DFT results

tetragonal Ni2CaSiP (I4mm)
functional: DFT (r2SCAN)
ρλ along the worst axis: 12.5 ×10⁻¹⁶ Ω m²

orthorhombic AlTmSi (Cmcm)
functional: DFT (r2SCAN)
ρλ along the worst axis: 31.6 ×10⁻¹⁶ Ω m²